Calculated properties

PBEsol predicts that a neutral missing Tl atom in Lu$_{5}$Tl$_{3}$ (space group P6$_{3}$/mcm, no. 193) (supercell size: 32 atoms) has a density of states within about 0.4 eV of the Fermi energy of 0.965 states/eV per atom.